DFT results

r2SCAN+rVV10 run on GaBO3 (10-14) [R-3c]/PbZrO3 (100) [Pbam] junction finished: work of separation = 0.815 J/m^2, shortest film–substrate distance = 1.94 Å, dipole potential step across the interface = 0.792 eV
r2SCAN+rVV10 run on RbF (100) [Fm-3m]/CuInSe2 (110) [I-42d] junction finished: work of separation = 0.327 J/m^2, shortest film–substrate distance = 2.09 Å, dipole potential step across the interface = -1.62 eV